Calculated properties

Within PBE0, of the electrons alone, at long wavelengths, LaZrNbO6 (P312) is found to have an optical birefringence of 0.171 and a refractive index of 2.010.

Within r²SCANh, of the electrons alone, at long wavelengths, cadmium titanium oxide (CdTiO₃) (Pmc2₁) is found to have an optical birefringence of 0.030 and a refractive index of 2.390.

Within HSE06, on the structure from r²SCAN+U, of the electrons alone, at long wavelengths, NiAs2O4 (P42/mbc) is found to have an optical birefringence of 0.133 and a refractive index of 1.977.

Within HSE06, on the structure from r²SCAN+U+rVV10, of the electrons alone, at long wavelengths, Ba₂CuF₆ (Cmce) is found to have an optical birefringence of 0.014 and a refractive index of 1.580.

Li₂Sn₂Te₃ (R3̄m) was studied in r²SCANh, of the electrons alone, at long wavelengths, where its optical birefringence equals 0.736 and its refractive index equals 3.776.

ZnAlON (I41md) was studied in r²SCANh, of the electrons alone, at long wavelengths, where its optical birefringence equals 0.010 and its refractive index equals 2.131.

Within r²SCAN, of the electrons alone, at long wavelengths, CuAl₄O₈H₃ (R3̄m) is found to have an optical birefringence of 0.074 and a refractive index of 1.887.

RbLiMg₇Te₆Se₂ (P3m1) was studied in HSEsol, of the electrons alone, at long wavelengths, where its optical birefringence equals 0.278 and its refractive index equals 1.904.

Within r²SCANh, of the electrons alone, at long wavelengths, GaPa₃N₆ (Cmc2₁) is found to have an optical birefringence of 0.075 and a refractive index of 2.913.

Within PBEsol+U, on the structure from r²SCAN, of the electrons alone, at long wavelengths, Ga₄NbO₈ (C2/m) is found to have an optical birefringence of 0.221 and a refractive index of 2.114.

ilmenite silver metaantimonate was studied in r²SCAN, of the electrons alone, at long wavelengths, where its optical birefringence equals 0.045 and its refractive index equals 2.108.

Bi17W3O33 (P1) was studied in HSE06, on the structure from r²SCAN+U, of the electrons alone, at long wavelengths, where its optical birefringence equals 0.203 and its refractive index equals 2.419.

Mg₄MnTe₄S (I4̄) was studied in HSE06, on the structure from r²SCAN+rVV10, of the electrons alone, at long wavelengths, where its optical birefringence equals 0.002 and its refractive index equals 2.239.

Within HSE06, of the electrons alone, at long wavelengths, pyrochlore lutetium dititanate is found to have an optical birefringence of 0.000 and a refractive index of 2.214.

Within r²SCANh, of the electrons alone, at long wavelengths, BiScS₃ (Pnma) is found to have an optical birefringence of 0.022 and a refractive index of 3.005.